Calculated properties

| Crystal | System | Functional | Remark | Result |
|---|---|---|---|---|
| non-crystalline Ga-Zn oxide of metal composition Ga:Zn = 5:1 | O atom (bonded to 3 Ga; 2.79 Å from the defect) at an O vacancy holding one H (charge +1; as H on metal; the missing O was bonded to 3 Ga; nearest metals Ga at 1.9 Å, Ga at 2.0 Å, Ga at 2.1 Å, Ga at 3.0 Å and Ga at 3.5 Å) | HSE06 on r2SCAN geometries | such values missed their lab check; a learned potential made the glass | C_Q(¹⁷O) 5.65 MHz |
| non-crystalline Ga-Zn oxide of metal composition Ga:Zn = 1:1 | Zn atom (bonded to 4 O; 2.44 Å from the defect) at interstitial H (charge +1; as a hydroxyl; nearest metals Ga at 2.3 Å, Zn at 2.4 Å, Zn at 2.5 Å, Ga at 2.7 Å and Ga at 2.8 Å) | r2SCAN | such values missed their lab check; a learned potential made the glass | ⁶⁷Zn NMR quadrupolar coupling parameter C_Q 23.8 MHz; electric field gradient asymmetry parameter 0.82 |